compound & space group & case & method & result \\
\hline
triclinic K$_2$CdSb(SH)S$_3$ & P$\bar{1}$ & - & r²SCAN and r²SCAN+rVV10 & electronic contribution to the dielectric constant 4.21; ε$_{ion}$ 3.82; real part of the refractive index 2.05; optical birefringence 0.226; sub-bandgap reflectance 0.119; electronic polarisability 28.3 Å³ per formula unit \\
rhombohedral KPO$_2$NH & R$\bar{3}$ & T = 300 K & DFT-r2SCAN & phonon frequency at 50% of cumulative κ$_{lat}$ (grain size 100 nm) 51 1/cm; phonon frequency at 90% of cumulative κ$_{lat}$ (grain size 100 nm) 118 1/cm \\
triclinic SrAlSi$_5$O$_2$N$_7$ & P1 & holes & r²SCAN+SOC & Seebeck coefficient S at T = 900 K and doping concentration 1e+18 cm⁻³ 740 uV/K; Seebeck coefficient S at T = 900 K and doping concentration 1e+19 cm⁻³ 542 uV/K; Seebeck coefficient S at T = 900 K and doping concentration 1e+20 cm⁻³ 345 uV/K; Seebeck coefficient S at T = 900 K and doping concentration 1e+21 cm⁻³ 155 uV/K \\
BaMo2(P2O7)2 & C2/c & - & r²SCAN+U & rms vibrational amplitude of barium along a single axis at T = 298 K 0.140 Å; rms vibrational amplitude of molybdenum along a single axis at T = 298 K 0.067 Å; rms vibrational amplitude of phosphorus along a single axis at T = 298 K 0.073 Å; rms vibrational amplitude of oxygen along a single axis at T = 298 K 0.101 Å \\